First-principles data

hydroxylated monoclinic HfO2(-111), with 2.3 terminal OH and 2.3 bridging OH per nm², surface Hf atom (bonded to 6 O, and to O of the adsorbate; 2.0 Å below the adsorbate-free surface's top heavy atom) beside the adsorbed product of the step O-HfI3* + H2O → O-HfI2(OH)* + HI (earlier: HfI4 binds at O-H and loses I as HI), coverage 0.76 per nm² / r²SCAN+rVV10 (remark: the product may have lower forms) / smallest bond length d(Hf–O): 2.07 Å / maximum bond distance r$_{max}$(Hf–O): 2.21 Å / bond length between surface Hf and adsorbate O: 2.23 Å